Crystal, Symmetry, Functional, Computed energy band gap [eV]
Mg2WMoN4, P-6m2, HSE06, 1.04